Simulation summary

| Formula | Space group | Case | Theory | Remark | Result |
|---|---|---|---|---|---|
| (100) MoIr2Co surface | I4/mmm | 7.6 Å film | HSE06 | - | density of states within about 0.2 eV of the Fermi level 0.564 states/eV per atom; spin polarisation near the Fermi level -10.18 %; largest spin moment on one atom 2.200 μB |
| NiAs-type NbS | P63/mmc | Te substituting for S, 1 in 18 | HSE06 | - | substitution energy 2.41 eV |
| ordered La4AlSbSe1.5S0.5 | C2/m | - | MACE-MPA-0 (machine-learned potential) | - | shear modulus (Hill average) 25.10 GPa; Young's modulus (Hill average) 65.24 GPa; energy of mixing from La4AlSbSe2 and La4AlSbS2 in the P2/m structure 1.884 meV/atom; Poisson's ratio (Hill average) 0.300; longitudinal speed of sound in a polycrystal 3.945 km/s; transverse speed of sound in a polycrystal 2.110 km/s |
| (010) Ru2PtCuAl2 surface | Cmmm | 12.6 Å film | WC | - | density of states within about 0.2 eV of the Fermi level 0.904 states/eV per atom |
| Ca5PdAg4 | P4/mmm | - | HISS | - | density of states within about 0.2 eV of the Fermi level 0.496 states/eV per atom |
| (101) ordered Mg0.2Zn0.8Pt surface | P4/mmm | 8.5 Å film | SCAN+rVV10 | doubtful: it includes the strain energy of another functional's geometry | surface energy 2.16 J/m² |
| θ-TaN | P-6m2 | Pd substituting for Ta, 1 in 18 | PBEsol | - | density of states within about 0.4 eV of the Fermi level 0.147 states/eV per atom |
| gamma-Nb4N3 | I4/mmm | Pb substituting for Nb (5-fold site), 12.5% Pb | r2SCAN | - | density of states within about 0.4 eV of the Fermi level 0.415 states/eV per atom |